Computed values

| Formula | System | Method | Remark | Binding energy E_b of the oxygen 1s level with respect to the vacuum level of the surface without adsorbates (calibrated to one measured line) [eV] | ΔE_B(O 1s) relative to the substrate line [eV] |
|---|---|---|---|---|---|
| α-cristobalite SiO2(101) with 4.9 single silanols per nm² | O atom (in C2H5Cl2HfO2; bonded to C and Hf; accepting an H bond from O) of the adsorbed product of the step O-HfCl3* + glycol → O-HfCl2(OCH2CH2OH)* + HCl (earlier: HfCl4 binds at O-H and loses Cl as HCl), coverage 0.61 per nm² | HSE06 ΔSCF on r2SCAN+rVV10 geometries | its lab check passed, but had no case like this; the product may have lower forms | 537.45 | -0.50 |